Simulation summary

[PBE] HgZnSeTe [R3m, No. 160], -2% [0001] uniaxial strain: lowest optical phonon frequency at Γ (imaginary shown as negative) = 29.50 cm^-1